{"compound": "cubic Ca3 Ge4 Ru4", "space_group": "I-43m, No. 217", "method": "DFT-r2SCAN", "theoretical density [g/cm^3]": 6.27, "signed distance to the hull of all other phases (positive above) [meV/atom]": 24, "atomization energy per atom [eV/atom]": 4.83, "N(E_F) [per eV per atom]": 0.35}
{"compound": "tetragonal Mg5 Pb1 Pd5 Rh1", "space_group": "I-4m2, No. 119", "system": "(001) face", "method": "DFT-r2SCAN", "workfunction [eV]": 3.84}
{"compound": "triclinic As32 Be16 Ni1 Si16", "space_group": "P1, No. 1", "method": "DFT-r2SCAN", "net magnetic moment μ [μ_B/atom]": 0.00}
{"compound": "cubic K5 Na24", "space_group": "I-43m, No. 217", "method": "DFT-r2SCAN", "elastic shear modulus [GPa]": 2, "Young modulus [GPa]": 7}
{"compound": "monoclinic As1 O2 Th1 Y1", "space_group": "C2/m, No. 12", "method": "r2SCAN+rVV10", "calculated energy gap [eV]": 1.08}
{"compound": "monoclinic Cs2 Cu2 S2 Se2 Sn1", "space_group": "C2/c, No. 15", "method": "r2SCAN+rVV10", "net magnetic moment μ [μ_B/atom]": 0.00}
{"compound": "rhombohedral Na1 Sc1 Te2", "space_group": "R-3m, No. 166", "method": "r2SCAN+rVV10", "mean atomic volume [A^3/atom]": 28.4}
{"compound": "monoclinic Al1 Au6 Se2", "space_group": "C2, No. 5", "system": "(001) face", "method": "RPBE", "CO adsorption energy (RPBE) [eV]": -0.16, "COOH adsorption energy (RPBE) [eV]": -0.17, "RPBE adsorption energy difference (CO minus COOH) [eV]": 0.01}